crystal  method  remark  result
dissociation of adsorbed SiFI into adsorbed SiI and an adsorbed F atom on Ni-terminated δ-Ni2Si(100) (axes b < a < c)  harmonic transition-state theory on RPBE//rev-vdW-DF2  an adsorbate has partly split  base-10 logarithm of the forward reaction rate constant in s⁻¹ at 200 °C -1.8; base-10 logarithm of the forward reaction rate constant in s⁻¹ at 300 °C 0.7; base-10 logarithm of the forward reaction rate constant in s⁻¹ at 400 °C 2.5
decomposition of surface-bound SiH(CH3)3 to surface-bound Si(CH3)3 and hydrogen adatom on Ru(0001)  harmonic transition-state theory on r2SCAN+rVV10//rev-vdW-DF2  the same calculation in rev-vdW-DF2 missed its lab check on barriers; it probably has a faster way to split; the saddle is mainly another motion than the bond's breaking  base-10 logarithm of the forward reaction rate constant in s⁻¹ at 200 °C 11.1; base-10 logarithm of the forward reaction rate constant in s⁻¹ at 300 °C 11.4; base-10 logarithm of the forward reaction rate constant in s⁻¹ at 400 °C 11.7; log10 of the reverse rate constant in s⁻¹ at 300 °C, per site at unit coverages -1.6; reactive sticking coefficient at 300 °C (log10) 0.0